PBEsol run on Ta2Pb (Cmcm, #63) (remark: without LO-TO splitting) finished: highest optical phonon frequency at Γ = 166 cm^-1
HSE06 run on hexagonal diamond Si (P63/mmc), +2% biaxial strain in the (11-20) plane, other dimensions held finished: lowest optical-branch frequency at the BZ center (negative for an imaginary mode) = 116.5 cm^-1
vdW-DF-cx run on Sc2AgSn (Fm-3m) finished: ΔEf = -0.54 eV/atom
LDA run on HfMoSe2Te2 (P-6m2, #187) finished: DOS near EF (about ±0.2 eV) = 0.412 states/eV per atom
MACE-MPA-0 (machine-learned potential) run on CsPbInCl6 (P312, #149), under uniaxial strain of -0.8% in the [11-20] direction (remark: without LO-TO splitting) finished: highest optical phonon frequency at Γ = 253 cm^-1
GFN1-xTB (tight binding) run on ordered Sn0.25Si0.75 (Pmmn, #59), under biaxial strain of -2.25% in the (010) plane finished: mean atomic volume = 23.6 Å^3/atom
r2SCAN+rVV10 run on WRuCoNi (Pmmm, #47), under biaxial strain of +3% in the (001) plane finished: mean atomic volume = 12.7 Å^3/atom
PBEsol run on PbCrF6 (R-3) finished: bulk modulus K = 10 GPa
BEEF-vdW run on Ru3InSiGe (I4/mmm, #139) finished: DOS near EF (about ±0.4 eV) = 0.529 states/eV per atom
r2SCAN run on InAlO3 (R-3) finished: lowest optical-branch frequency at the BZ center (negative for an imaginary mode) = 148.4 cm^-1, directionally averaged lattice thermal conductivity κL at 300 K = 13.35 W m⁻¹ K⁻¹, phonon thermal conductivity perpendicular to the c-axis at 300 K = 12.72 W m⁻¹ K⁻¹, c-axis phonon thermal conductivity κph at T = 300 K = 14.61 W m⁻¹ K⁻¹, mean phonon thermal conductivity κph at 300 K, excluding phonon-isotope scattering = 13.37 W m⁻¹ K⁻¹
PBEsol run on Na2TlBiBr6 (R3) finished: bulk modulus K = 16 GPa
PBEsol run on TiTa3Si2 (Fmm2), +1.5% biaxial strain in the (001) plane finished: DOS near EF (about ±0.2 eV) = 0.621 states/eV per atom, E_strain = 8.838 meV atom⁻¹, mean in-plane normal stress in the tension-positive convention = 5.842 GPa